We ran DFT-r2SCAN on the (211) surface of MgNi2Ge (space group No. 62) (spin-paired calculation) and found that its work function is 4.41 eV.

When Cs2TiI6 (cesium titanium(IV) iodide) (space group No. 225) is calculated with DFT-r2SCAN, the bulk modulus is 10 GPa.

We ran DFT-r2SCAN on WMo2N3 (space group No. 123) and found that its net moment is 0.00 μB/atom.

We ran DFT-r2SCAN on the (0001) surface of Ti11Ta7Sn9C12 (space group No. 157) and found that its surface energy is 0.47 J/m2.

We ran DFT-r2SCAN on Er8Os5Cu3 (space group No. 123) and found that its bulk modulus is 122 GPa.

We ran DFT-r2SCAN on TlBiGe2O6 (space group No. 2) and found that its bulk modulus is 36 GPa.

When Sr7Bi2Sn23O32 (space group P1) is calculated with DFT-r2SCAN, the energy of formation is -1.72 eV/atom.

When Li2SnBr6 (space group No. 136) is calculated with DFT-r2SCAN, the net moment is 0.00 μB/atom.

When CsKAgSeBr (space group No. 36) is calculated with r2SCAN+rVV10, the energy of formation is -1.26 eV/atom.

When Cs3Sc2Br9 (space group No. 194) is calculated with DFT-HSE06, the net moment is 0.00 μB/atom.

When CuGa2O3(OH) (space group Pmn21) is calculated with DFT-HSE06, the calculated least direct gap is 2.96 eV.

When K3BiSe3 (space group No. 198) is calculated with r2SCAN+rVV10, the net moment is 0.00 μB/atom.

We ran r2SCAN+rVV10 on CdZn3S4 (space group R3m) and found that its energy of formation is -0.91 eV/atom.

When TiGaAl2 (space group No. 139) is calculated with DFT-r2SCAN, the volume is 15.6 Å³/atom.

When FeMoO4 (iron(II) molybdate) (space group No. 2) is calculated with r2SCAN+U, the density is 5.33 g/cm³ and the energy above competing phases is 6 meV/atom. As measured, FeMoO4 (β (MnMoO4 type, monoclinic), C2/m) has a density of 4.368 g/cm³ (X-ray density).

We ran DFT-r2SCAN on Bi3AsO6 (space group No. 4) and found that its calculated least direct gap is 2.40 eV.

When Ac2AlTiO5N (space group No. 107) is calculated with DFT-HSE06, the net moment is 0.00 μB/atom.

We ran r2SCAN, against HSE06's band edges on Zn on In's site in MgIn2S4 (space group I-42m) and found that its defect's acceptor level, above the valence-band top is 1.04 eV, its defect's deepest level, from the nearer band edge is 1.04 eV, its peak energy of the acceptor's emission is 0.98 eV and its defect's classical barrier to capture is 0.32 eV.

We ran DFT-r2SCAN on AgCu3Al4O8 (space group No. 166) and found that its bulk modulus is 184 GPa.

When Si35C37 (space group No. 115) is calculated with DFT-HSE06, the calculated band gap is 2.21 eV.

When BaHfTi2N4 (space group No. 129) is calculated with DFT-PBEsol, the energy of formation is -1.56 eV/atom.

When In12Sn5Te12 (space group No. 217) is calculated with DFT-PBEsol, the shear modulus is 15 GPa and the Young's modulus is 37 GPa.

When Cd(NH3)2F2 (space group No. 12) is calculated with r2SCAN+D4, the density is 3.44 g/cm³.

When Cd4TeSeS2 (space group No. 121) is calculated with G0W0 with spin-orbit coupling, the calculated band gap is 1.68 eV.

We ran DFT-HSE06 on Mg3(AsO4)2 (magnesium orthoarsenate) (space group No. 64) and found that its calculated least direct gap is 5.29 eV, its density is 4.17 g/cm³ and its energy above competing phases is 25 meV/atom.

We ran r2SCAN+rVV10 on UO2(SO4) (uranyl sulfate) (space group No. 14) and found that its calculated band gap is 2.43 eV.

When the (001) surface of (NH4)3Ti4O6F7 (space group No. 5) is calculated with HSE06, as a correction to r2SCAN+rVV10, the ionisation energy by HSE06 is 9.09 eV and the electron affinity by HSE06 is 5.48 eV.

When Ga3Al5N8 (space group No. 217) is calculated with DFT-HSE06, the calculated band gap is 4.49 eV.

When V3O (space group No. 11) is calculated with DFT-r2SCAN, the net moment is 0.00 μB/atom.

When Ga2SiO5 (space group Pnnm) is calculated with DFT-r2SCAN, the calculated least direct gap is 4.20 eV.

When the (112) surface of HfCoP (space group Pnma) (no spin) is calculated with DFT-r2SCAN, the work function is 4.06 eV.

When the (01-12) surface of Ba3Si2Te6 (space group No. 167) is calculated with DFT-r2SCAN (remark: may be polar), the surface energy is 0.43 J/m2.